Simulation summary

At the DFT-HSE06 level, a neutral missing hydrogen atom (v_H) (site 2 of 2) in PtCs2H4 in P4_2/mnm (28 atoms per supercell) shows a calculated widest gap near the Fermi level of 1.773 eV, a calculated gap between filled and empty levels of 1.470 eV, a net spin moment of the cell of 1 μB and a largest spin moment on one atom of 0.314 μB.
At the DFT-r2SCAN level, N substituting for O (3-fold site) in H2PbAlO2F3 in P-1 (1 in 8) (remark: doubtful) shows a calculated widest gap near the Fermi level of 2.821 eV.
At the DFT-PBEsol level, a sulfur atom occupying a chlorine lattice site (S_Cl) in LuH2O2Cl in Pnma (sublattice concentration 1/8) shows a calculated widest gap near the Fermi level of 3.347 eV and a calculated gap between filled and empty levels of 0.216 eV.
At the r2SCANh level, ordered Cd0.5Zn0.5O in P3m1 shows a calculated widest gap near the Fermi level of 1.019 eV and a calculated gap between filled and empty levels of 1.019 eV.
According to DFT-r2SCAN, an antimony atom occupying a tungsten lattice site (Sb_W) in scheelite-type WCaO4 (doped with 25% antimony) has a calculated widest gap near the Fermi level of 4.263 eV and a calculated gap between filled and empty levels of 0.000 eV.
At the B3PW91 level, a neutral missing tantalum atom (v_Ta) in Ta2BaO6 in P4/mmm (36 atoms per supercell) (remark: doubtful: the moment doesn't fit the electron count, so bands are partly filled on this k-mesh) shows a calculated widest gap near the Fermi level of 1.722 eV, a calculated gap between filled and empty levels of 0.000 eV, a net spin moment of the cell of 0.500 μB and a largest spin moment on one atom of 1.424 μB. As measured, undoped Ta2BaO6 (orthorhombic) has a band gap of 4.1 eV.
At the HISS level, a neutral missing sulfur atom (v_S) (next to 2 Cu and 2 Zr) in a sheet of ZrCu2S3 (36 atoms per supercell) shows a calculated widest gap near the Fermi level of 1.635 eV and a calculated gap between filled and empty levels of 1.635 eV.
At the DFT-HSE06 level, a platinum atom occupying a germanium lattice site (Pt_Ge) in phenacite-type Ge3N4 (sublattice concentration 1/12) shows a calculated widest gap near the Fermi level of 1.580 eV and a calculated gap between filled and empty levels of 1.580 eV.
According to DD-PBE0, monoclinic ZrO2 in P21/c has a calculated widest gap near the Fermi level of 5.642 eV and a calculated gap between filled and empty levels of 5.642 eV. When ZrO2 (P21/c) is measured, the band gap is 5.83 eV (monoclinic, direct).
According to DD-RSH-CAM, a sulfur atom occupying a phosphorus lattice site (S_P) in AuBa2P in R3m (sublattice concentration 1/7) has a calculated widest gap near the Fermi level of 1.002 eV, a net spin moment of the cell of 1 μB and a largest spin moment on one atom of 0.018 μB.
According to DFT-r2SCAN, InSc2Y3N6 in P-3m1 has a calculated widest gap near the Fermi level of 0.851 eV and a calculated gap between filled and empty levels of 0.851 eV.
According to DFT-HSE06, Ti2Mg2SrO7 in Imm2 has a calculated widest gap near the Fermi level of 3.767 eV and a calculated gap between filled and empty levels of 3.767 eV.